First-principles data

Task: estimate the r2SCAN result for Co4AsP3 in Pm.
Answer: formation energy from the elements -0.41 eV per atom

Task: estimate the r²SCAN+U result for K4ScPu3O12 in I4/m, No. 87.
Answer: formation energy from the elements -2.72 eV per atom